{"formula": "breakup of the free negative ion PF2Cl⁻ into PFCl⁻ and F fragments", "xc": "ωB97M-V//ωB97X-D3(BJ)", "remark": "not checked against measurements", "dissociation energy at 0 K [eV]": 4.70}
{"formula": "fragmentation of gaseous C2H3F⁺ to C2H3⁺ and a neutral F atom", "case": "parent molecule: fluoroethylene", "xc": "ωB97M-V//ωB97X-D3(BJ)", "remark": "not checked against measurements", "dissociation energy at 0 K [eV]": 3.72}
{"formula": "gas-phase reaction RuI2(CO)4⁻ (weakly bound complex) → RuI2(CO)3⁻ + CO", "xc": "ωB97M-V//ωB97X-D3(BJ)", "remark": "not checked against measurements", "dissociation energy at 0 K [eV]": 0.11}
{"formula": "the gas-phase dissociation SiEtCl3⁺ → SiCl3 + C2H5⁺", "xc": "ωB97M-V//ωB97X-D3(BJ)", "remark": "not checked against measurements", "dissociation energy at 0 K [eV]": 1.79}
{"formula": "gas-phase dissociation MoCl3(OtBu)⁺ → MoCl2(OtBu) + Cl⁺", "xc": "ωB97M-V//ωB97X-D3(BJ)", "remark": "not checked against measurements", "dissociation energy at 0 K [eV]": 8.45}
{"formula": "breakup of the free negative ion AsH(NH2)⁻ into As(NH2)⁻ and H fragments", "xc": "ωB97M-V//ωB97X-D3(BJ)", "remark": "not checked against measurements", "dissociation energy at 0 K [eV]": 2.96}
{"formula": "gas-phase dissociation n-C3F7OCH3⁻ (in loosely held pieces) → CH3OCF2CFCF3⁻ + F", "case": "parent molecule: heptafluoropropyl methyl ether", "xc": "ωB97M-V//ωB97X-D3(BJ)", "remark": "not checked against measurements", "dissociation energy at 0 K [eV]": 3.46}
{"formula": "gas-phase dissociation MoCpBr2⁺ → MoCpBr + Br⁺", "xc": "ωB97M-V//ωB97X-D3(BJ)", "remark": "not checked against measurements", "dissociation energy at 0 K [eV]": 7.66}